Simulation summary

At the rev-vdW-DF2 level, the band of the torsion of OH bonded to Si (one mode per cell) at the reacting site after the step O-H* + SiH3(NiPr2) → O-SiH3* + HNiPr2 on amorphous SiO₂ with a surface OH density of 4.1 nm⁻² (1.5 nm² surface cell) (remark: not checked against measurements; one small patch, and a learned potential made the glass; the product may have lower forms; less sure, as it couples to atoms that were held) shows an IIR per cell (E ⊥ surface) of 20 km/mol.

At the rev-vdW-DF2 level, the band of the symmetric Si-H stretch of SiH3 bonded to Si (one mode per cell) at the reacting site after the step SiH3Cl(g) → SiH3* + Cl* (at two bonded surface atoms (bare Si and bare Si)) on Si(110) with adsorbed H covering the rest of the surface (1.3 nm² surface cell) (remark: not checked against measurements; the product may have lower forms) shows an IIR per cell (E ⊥ surface) of 17 km/mol.